Calculated properties

DFT (r2SCAN) run on Sc2Pd3Ga2 (#12) finished: absorption of a small sphere in water (400 to 700 nm) = 18 μm²/μm³, absorption of a small sphere in water (700 to 1350 nm) = 5.5 μm²/μm³